Computed values

r²SCAN run on Au2Mg9Ca in I41/amd, #141 finished: interband ε2 (3 eV) = 6.1, interband ε2 (5 eV) = 2.2